amorphous La2Si2O7, reaction La-O + H2O → La-OH + H-O of one molecule with one La-O bond, at one 2.16 Å bond picked for a low transition state, with the attacked La bonded to 6 O, and the leaving O to 3 La at angles of 127° and 138° to the bond, with the molecule beside it, before it reacts / r2SCAN+rVV10 (remark: a learned potential made the glass; other bonds change too) / r(La_attacked–O_leaving): 2.17 angstrom / distance of the molecule's oxygen atom from the attacked lanthanum atom: 2.47 angstrom / distance between the O of the molecule and the transferred H: 0.99 angstrom / leaving O–transferred H separation: 2.73 angstrom